DFT results

Calculations on tetragonal MgTaAu6 [P4/mmm] with HISS yield a lowest optical phonon at the zone centre (negative if imaginary) of 44.37 cm⁻¹.
With MACE-MPA-0 (machine-learned potential), we obtain for cubic Ti3Ag [Pm-3m] a lowest optical phonon at the zone centre (negative if imaginary) of 135.0 cm⁻¹.
With MACE-MPA-0 (machine-learned potential), we obtain for FeCo4Si [C2/m] a lowest optical phonon at the zone centre (negative if imaginary) of 78.19 cm⁻¹.
Calculations on cubic KVN2 [Fd-3m] with DFT (LDA) yield a lowest optical phonon at the zone centre (negative if imaginary) of -185.0 cm⁻¹.